First-principles data

formula, space group, case, theory, result
Ba2SrB2O6, C2/m, "neutral Cu interstitial, 33-atom cell, from the pure elements", r2SCAN+rVV10, formation enthalpy 4.68 eV
(010)-oriented GaZnFe4 surface, C2/m, 6.0 Å thick film, PBEsol, magnetic moment 1.57 μ_B/atom
RhTeCl, C2/m, "2D sheet, 3-layer stack", HSEsol, ionization potential 6.05 eV
AlCu2Co3Ni6, Immm, -, PBEsol, average volume per atom 10.7 Å3/atom
L12 Co3Ta, -, "vanadium on the Ta site, 1 of 8 replaced", r2SCAN, substitutional energy 0.41 eV
Al4PbV7C4, Cm, close dopant pair, rev-vdW-DF2, "near-Fermi-level density of states (DOS, window half-width ≈ 0.4 eV) 0.524 states/eV per atom"
(100)-oriented ZrMnS3 surface, P2_1/m, 13.9 Å thick film, HLE17, magnetic moment 0.97 μ_B/atom
Rh6Ti9Ta, Cm, dopants far apart, PBEsol, "near-Fermi-level density of states (DOS, window half-width ≈ 0.4 eV) 0.878 states/eV per atom; E(pair) − E(isolated defects) -0.598 eV"